compound, space group, case, method, remark, result, measured
Ti3W5, C2/m, -, r2SCAN+SOC, -, "near-Fermi-level density of states (DOS, window half-width ≈ 0.4 eV) 0.916 states/eV per atom", -
monoclinic ordered AlP0.125As0.625Sb0.25, Cm, "neutral As vacancy (V_As) (site 4 of 5), 32-site supercell", r2SCAN meta-GGA, doubtful, total spin magnetic moment of the cell 0.111 μ_B; maximum atom-resolved spin moment 0.036 μ_B, -
tetragonal SrSi2, -, -, HSE06 hybrid DFT, -, "near-Fermi-level density of states (DOS, window half-width ≈ 0.4 eV) 0.248 states/eV per atom", -
monoclinic ordered Sb2S1.5Te1.5, P2/m, -, r2SCAN+D3(BJ), -, lattice parameter a 6.908 Å; b-axis length 4.085 Å; c 10.21 Å; calculated density 5.630 g/cm³; nearest-neighbor distance averaged over all atoms 2.753 Å; angle between the a and c axes of the conventional cell 98.50 deg, -
(010) monoclinic RhCs4O4 surface, C2/m, 13.2 Å thin film, HSE06 hybrid DFT, -, electron affinity 2.10 eV, -
(010) monoclinic VNbTa3 surface, C2/m, 4.5 Å thin film, GGA-PBEsol, -, surface formation energy 2.53 J/m2, -
(001) tetragonal MnScGe surface, P4/nmm, 13.4 Å thin film, GGA-PBEsol, -, calculated VBM–CBM gap 0.00 eV, -
GaP, P42/mnm, "(001) surface, 7.7 Å film", r2SCAN meta-GGA, -, electron affinity 3.98 eV, "GaP (cubic, F-43m): electron affinity = 4 eV"
FeCo6Ga3, P21/m, "(010) surface, 6.0 Å film", SevenNet-l3i5 (machine-learned potential), -, surface formation energy 1.67 J/m2, -
tetragonal GaPdLaN, P4/nmm, "neutral Ga vacancy (V_Ga), 32-site supercell", PBEsol+DMFT, -, largest screened d-shell local moment in the paramagnetic phase 0.018 μ_B; highest instantaneous on-site magnetic moment of the d electrons 0.730 μ_B, -
monoclinic CaP2N4, Cc, "neutral Ca vacancy (V_Ca), 28-site supercell", GGA-PBEsol, doubtful, total spin magnetic moment of the cell 0.202 μ_B; maximum atom-resolved spin moment 0.036 μ_B, -
Ca2AlF8, -, "(100) film, about 13 Å thick (on the ordered crystal's own axes), with Ba for the outermost Ca", optB88-vdW, "doubtful: the cells may differ in a second way, such as a distortion that only some of them made, so their differences needn't come from the stated change", "near-Fermi-level density of states (DOS, window half-width ≈ 0.2 eV) 0.923 states/eV per atom", -
InCaF6, -, "(001)-oriented slab, ~13 Å thick, outermost F replaced by Cl", DFT-LDA, -, calculated VBM–CBM gap 0.00 eV, -
L12-ordered PtFe3, -, "Pb atom occupying a Fe lattice site (Pb_Fe), on 1 of 24 sublattice sites", r2SCAN meta-GGA, doubtful, substitution energy 1.20 eV, -
cubic YLaMg4, F-43m, "Ca atom occupying an Y lattice site (Ca_Y), on 1 of 8 sublattice sites", PET-OMat-S (machine-learned potential), -, substitution energy -0.10 eV, -
Na3LiB4C4, P-6m2, -, GGA-PBEsol, -, polycrystalline shear modulus in the Voigt-Reuss-Hill approximation 110.0 GPa; Young's modulus (Voigt–Reuss–Hill average) 262.6 GPa; C11 523.2 GPa; C12 78.02 GPa; C13 2.95 GPa; C33 215.5 GPa, -
Au2Ag3, C2/m, "(001) surface, 9.1 Å film", r2SCAN meta-GGA, -, nearest-neighbor distance averaged over all atoms 2.815 Å; film thickness (nucleus to nucleus) 7.933 Å; minimum interatomic distance 2.779 Å, -
(110) cubic IrTi3 surface, Fm-3m, 4.4 Å thin film, r2SCAN meta-GGA, -, work function Φ 4.13 eV, -
orthorhombic Zn5Mg2O7, Imm2, "Cu atom occupying a Zn lattice site (Cu_Zn) (site 1 of 3), on 1 of 10 sublattice sites", r2SCAN meta-GGA, -, total spin magnetic moment of the cell 1 μ_B; maximum atom-resolved spin moment 0.658 μ_B, -
(110) tetragonal AgNiPt4 surface, P4/mmm, 5.8 Å thin film, HSE06 hybrid DFT, -, calculated VBM–CBM gap 0.00 eV, -
orthorhombic Pt5Mg2Sb, Pbam, "Pb atom occupying a Sb lattice site (Pb_Sb), on 1 of 4 sublattice sites", SG4, -, "near-Fermi-level density of states (DOS, window half-width ≈ 0.4 eV) 0.331 states/eV per atom", -
(010) monoclinic Mo3Ti4 surface, Cm, 6.3 Å thin film, optPBE-vdW, doubtful: it includes the strain energy of another functional's geometry, surface formation energy 2.47 J/m2, -
SrZnBiH, P3m1, -, r2SCAN+D4, -, formation energy per atom -0.63 eV per atom, -
monoclinic CdCu2SiS2Se2, C2, -, DD-r2SCANH, -, calculated largest energy gap near the Fermi level 1.976 eV; calculated energy gap between occupied and unoccupied states 1.976 eV, -